Calculated properties

NaSrLaBr6 (P3, no. 143), neutral point defect H_i, 27 atoms/cell
functional: r²SCAN
remark: doubtful: two programs disagree under PBEsol
max. atomic spin moment ms: 0.571 μB

LiNbO3-type LiTaO3, point defect Se_Li, 1 out of 8
functional: PBEsol
net spin magnetisation per cell: 1 μB
max. atomic spin moment ms: 0.336 μB